DFT results

Al$_2$C$_2$Ti$_3$V (P3m1) | r2SCAN+rVV10 | density of states within about 0.4 eV of the Fermi level: 0.418 states/eV per atom
Br$_3$C$_4$IY$_4$, 2D form | PBE | density of states within about 0.4 eV of the Fermi level: 0.246 states/eV per atom
Mg$_2$Mn$_2$N (P4/mmm), neutral Mn-site vacancy (VMn) (10-fold site), 30-atom cell | vdW-DF2 (remark: not the ground state) | density of states within about 0.4 eV of the Fermi level: 0.659 states/eV per atom | spin polarisation near the Fermi level: -32.41 % | net spin moment of the cell: 28.59 μB | largest spin moment on one atom: 3.798 μB
Ag$_2$Cu$_3$Se$_4$ (P-43m) | PBEsol | density of states within about 0.4 eV of the Fermi level: 0.628 states/eV per atom
C$_3$NbTa$_3$ (R3m) | vdW-DF-C09 | density of states within about 0.4 eV of the Fermi level: 0.331 states/eV per atom
1T-PtSe2 (P-3m1), neutral Se interstitial, under +2.4% of biaxial strain in the (0001) plane, 27-atom cell | optB88-vdW | density of states within about 0.4 eV of the Fermi level: 0.339 states/eV per atom
Mo$_2$W (P-3m1), Nb-for-W substitution (NbW), under +1.2% of biaxial strain in the (0001) plane ({111} on the underlying cubic axes), 16.7% Nb | rSCAN | density of states within about 0.4 eV of the Fermi level: 0.509 states/eV per atom
MoSe$_4$Ta (P-6m2), As-for-Se substitution (AsSe) (next to 3 Ta), 1 in 16 | PBE+D3(BJ) | density of states within about 0.4 eV of the Fermi level: 0.382 states/eV per atom